Calculated properties

o-HfO2 (space group Pca21, no. 29), defect pair of Al on the Hf site and N on the O site, charge +3, spin 1/2, on the O site with 3 Hf at a mean 2.10 Å, about C1 symmetry, nucleus: O with 1 N at 1.32 Å and 2 Hf at 2.16 to 2.52 Å, 1.32 Å from the atom with the most spin | r2SCAN on HSE06 geometries (remark: the electron may be partly the host's own; in a test radical the isotropic part was over 25% off the all-electron value) | Fermi contact hyperfine coupling a_iso of ¹⁷O: -33.4 MHz | ¹⁷O anisotropic HFCC A_aniso (A∥ = A_iso + 2A_aniso): -40.6 MHz